Calculated properties

Sr2MgAu4Si3 in P-4m2, #115, Ga_Si (4-fold site), 1/12 substitution
functional: HSE06
density of electronic states g(E) within roughly 0.4 eV on either side of the Fermi level: 0.328 states/eV per atom

Nb4Ru in P-1, #2
functional: HISS
density of electronic states g(E) within roughly 0.4 eV on either side of the Fermi level: 0.563 states/eV per atom

InCu3O2 in Pccm, neutral O vacancy, 24-atom cell
functional: r2SCAN
density of electronic states g(E) within roughly 0.4 eV on either side of the Fermi level: 0.177 states/eV per atom

CuAl7 in P1, #1, Cu_Al^{0} (next to 12 Al), supercell of 32 atoms
functional: HSE03
density of electronic states g(E) within roughly 0.4 eV on either side of the Fermi level: 0.300 states/eV per atom